HSE06 predicts that the (110) surface of RuRh2Ga3 in P4/mmm (8.5 Å film) has a work function φ of 4.72 eV.